Simulation summary

RPBE-D3//r²SCAN+rVV10 run on MoO2Cl2 on pristine hexagonal wurtzite ZnO(10-10), coverage 0.75 per nm², reacted: split into MoO2Cl (on O and Zn) and Cl (on Zn), 1 Mo-Cl bond opened (remark: not checked against measurements; other products may be lower) finished: energy of reactive adsorption from the gas phase, negative for exothermic adsorption = -2.81 eV
RPBE + a Boltzmann size-effect model run on Mo, single-crystalline, specularity parameter p = 0, average over crystal orientations finished: ρ_film (5 nm, 295 K) = 11.9 uOhm cm, ρ_film (10 nm, 295 K) = 8.94 uOhm cm, ρ_film (20 nm, 295 K) = 7.36 uOhm cm, ρ_film (50 nm, 295 K) = 6.39 uOhm cm
ωB97M-V//ωB97X-D3(BJ) run on gas-phase dissociation SnCl(OMe)⁻ → Sn(OMe) + Cl⁻ (remark: not checked against measurements) finished: ΔE_diss(0 K) = 1.68 eV
r²SCAN ΔSCF run on amorphous oxide of In and Zn in the atomic ratio 1:3, Zn atom (with a share of the trapped electrons; neighbours O at 1.95, 2.04 and 2.11 Å; nearest metal Zn at 2.48 Å; 1.89 Å from the defect) at an O vacancy holding one H (charge -1; as H on metal; the missing O was bonded to 1 In and 3 Zn; nearest metals Zn at 1.9 Å, Zn at 2.0 Å, Zn at 2.1 Å, In at 2.1 Å and Zn at 3.0 Å) (remark: not checked against measurements; a learned potential made the glass; it may ionize in a larger cell; metals trap two of the electrons, and in HSE06 such forms are almost never as stable as charge +1; without the cell's charged background, about 0.2 eV higher per unit of positive charge) finished: Zn 2p core-level binding energy shift relative to the Zn average in the defect-free film = -0.04 eV
LDA on r²SCAN+rVV10 geometries run on a free-standing (001) film of 6 cation layers cut from brookite (Pbca) TiO2, indexed on a 9.2 × 5.4 × 5.1 Å cell, with 2 × (O replaced by 2 F) on each face per 50 Å² cell (remark: not checked against measurements) finished: E_surf (mean of both faces, relative to the crystal and free HF and H2O at 0 K) = -0.02 J/m2, substitution energy per O replaced with 2 F, relative to the clean slab, with HF as reactant and H2O as by-product (negative if exothermic) = -2.093 eV, vacuum-level difference ΔE_vac between the two sides (absolute value) = 0.22 eV
GGA-PBEsol run on orthorhombic NiSi (Pnma), randomly distributed C interstitials, 12.0 for every 100 sites of the host lattice, starting from the site picked by a density functional theory search (remark: the interstitials may not be on their most stable site; a cell changed shape, which a film might not allow; not fully relaxed) finished: N(EF) = 0.34 states/(eV atom)
scalar-relativistic CCSD(T) run on As + Sr system (two neutral atoms in free space), lowest electronic state found, relative to the separated-atom limit (remark: not checked against measurements) finished: interatomic potential energy U(r) at r = 0.9 Å = 241.8 eV, interatomic potential energy U(r) at r = 1 Å = 160.6 eV, interatomic potential energy U(r) at r = 1.1 Å = 108.1 eV, interatomic potential energy U(r) at r = 1.2 Å = 72.78 eV, interatomic potential energy U(r) at r = 1.3 Å = 49.10 eV, interatomic potential energy U(r) at r = 1.4 Å = 33.29 eV
ωB97X-D3(BJ) run on gaseous Ta(NMe2)2, name: bis(dimethylamido)tantalum finished: distance between the central Ta atom and a coordinating N atom = 1.942 Å, N–Ta–N valence angle = 133 degrees
transition-state theory on r²SCAN+rVV10 (no better than guessing on published processes) run on uncovered TiN(100) vs. amorphous Si3N4 functionalized with NH2 at 4.3/nm² and NH at 4.3/nm², initial uptake of tricarbonyl(2,3-dimethylbutadiene)ruthenium after the inhibitor trimethoxy(propyl)silane (100 Pa; a full layer wherever it stays), under 10 Pa of precursor (remark: this method missed its lab check on sticking probabilities; first steps on ideal surfaces, not a film's selectivity; one patch of a glass that a learned potential made; the limits are for a further step that takes 1 s or no time; the slab has a lower form; this approach missed its lab check on selectivity) finished: lower bound of log10 of the TiN(100)-to-Si3N4 uptake-rate ratio at 150 °C = -5.6, log10(r_TiN(100)/r_Si3N4) upper bound (150 °C) = -1.3
ωB97M-V/SMD//B3LYP-D4 run on breaking of the Si-O bond in a cluster model of SiO2, Si(OSiH3)2(OH)-OSiH3, on reaction with H3PO4 in the aqueous phase, with 3 extra explicit water molecules and 1 M etchant, via an associative route (remark: this method missed its lab check; the change with temperature is unreliable) finished: ΔG‡ at 80 °C (maximum rise in G from the reactants or any prior minimum) = 87.2 kJ mol⁻¹, log10(k_Eyring/s⁻¹) per bond at 80 °C with 1 mol/L etchant = 0.0, ΔG‡ at 160 °C (maximum rise in G from the reactants or any prior minimum) = 105.4 kJ mol⁻¹, log10(k_Eyring/s⁻¹) per bond at 160 °C with 1 mol/L etchant = 0.2
ωB97M-V//ωB97X-D3(BJ) run on the gas-phase reaction HfCp2Cl2 + Si(NH2)3 → HfCp2Cl + SiCl(NH2)3, second reactant: a molecular model of a K centre, which is a threefold Si with an unpaired electron; surface modeled: silicon nitride (remark: not checked against measurements; a far lower saddle may exist; strong spin-orbit coupling is left out) finished: Δ‡H at 298 K (doublet PES, referenced to separated reactants) = 14.9 kJ mol⁻¹
RPBE//r²SCAN+rVV10 run on fluorinated α-Al2O3 (0001) surface with an F coverage of 15.3 nm⁻², reaction AlI* + F* + HI(g) → AlI2* + HF(g) at a top Al atom (originally bonded to 3 O and 3 F), cell area 1.37 nm² (remark: not checked against measurements) finished: ΔE of ligand uptake = 0.92 eV
r²SCAN run on GaN (P6_3mc), ordered alloy formed by replacing 1 out of every 6 Ga atoms with Al, hexagonal wurtzite, P31m-symmetric Ga5AlN6 cell with no net charge, stretched along [0001], free of lateral and shear stress (remark: on a k-mesh that may miss the band edges) finished: calculated band gap at 0% tensile strain (highest occupied to lowest unoccupied level, zero if the solute adds carriers) = 2.72 eV, calculated band gap at 1% tensile strain (highest occupied to lowest unoccupied level, zero if the solute adds carriers) = 2.63 eV, calculated band gap at 2.5% tensile strain (highest occupied to lowest unoccupied level, zero if the solute adds carriers) = 2.48 eV, calculated band gap at 5% tensile strain (highest occupied to lowest unoccupied level, zero if the solute adds carriers) = 2.20 eV, calculated band gap at 7.5% tensile strain (highest occupied to lowest unoccupied level, zero if the solute adds carriers) = 1.89 eV, calculated band gap at 10% tensile strain (highest occupied to lowest unoccupied level, zero if the solute adds carriers) = 1.59 eV
HSE06 (relaxed in HSE06) run on interstitial O2 in a-InGaZnO with In:Ga:Zn = 1:3:2, site beside a cavity, triplet O2 when q = 0, no metal–O bond at either end (remark: a learned potential made the glass; not checked against measurements, and a related check on crystals missed; one site in one model) finished: charge-state transition level (0/−2) under the CBM = 1.02 eV, charge-state transition level (0/−1) under the CBM = 1.11 eV, charge-state transition level (−1/−2) under the CBM = 0.92 eV
harmonic transition-state theory on optB88-vdW//rev-vdW-DF2 run on reaction CCHC* → CHC* + C* on Si-terminated HfSi(210) (axes b < c < a) (remark: the same calculation in rev-vdW-DF2 missed its lab check on barriers) finished: log10 of the rate constant of the forward reaction in s⁻¹ at 200 °C = -7.1, log10 of the rate constant of the forward reaction in s⁻¹ at 300 °C = -3.5, log10 of the rate constant of the forward reaction in s⁻¹ at 400 °C = -1.0
HSE06 + one-dimensional multiphonon theory run on low quartz (SiO2), defect pair of a H interstitial defect and the O self-interstitial, net spin moment: 1 μB for charge 0, 0 μB for charge -1, metastable defect configuration for charge -1 (remark: from an extrapolated curve; other routes probably dominate; near or past the s-wave limit, so it only shows fast capture; depends on where the coupling is taken; such values missed their lab check badly, and real capture can be far faster) finished: direct nonradiative multiphonon hole capture cross section at T = 300 K, initial charge state -1 = 2.5e-15 cm², direct nonradiative multiphonon hole capture cross section at T = 150 K, initial charge state -1 = 2.5e-15 cm², direct nonradiative multiphonon hole capture cross section at T = 450 K, initial charge state -1 = 3.6e-15 cm², hole capture coefficient Cp at 300 K by direct multiphonon capture, initial charge state -1 = 1.4e-08 cm³/s, local Arrhenius activation energy of the cross-section for capturing a hole at charge -1, near 300 K = 0.01 eV